When B trapped at a vacancy of Mo in MoSi2 in I4/mmm (B next to 4 Si and 3 Mo) is calculated with r2SCAN, the Bader charge of B is -2.23 e and the Bader volume of B is 13.0 Å³.